r2SCAN run on hexagonal Cu₆Y₂Ca [P6/mmm] finished: density of states N(E) averaged over approximately E_F ± 0.2 eV = 0.519 states/eV per atom
PBEsol run on tetragonal NiRh(100) [I4₁/amd], 7.2 Å film finished: density of states N(E) averaged over approximately E_F ± 0.2 eV = 1.913 states/eV per atom
r2SCAN+SOC run on tetragonal MoZr₅ [P4/mmm] finished: density of states N(E) averaged over approximately E_F ± 0.2 eV = 1.497 states/eV per atom
r2SCAN run on rhombohedral Co₆W₇(10-11) [R-3m], 4.1 Å film finished: density of states N(E) averaged over approximately E_F ± 0.2 eV = 1.366 states/eV per atom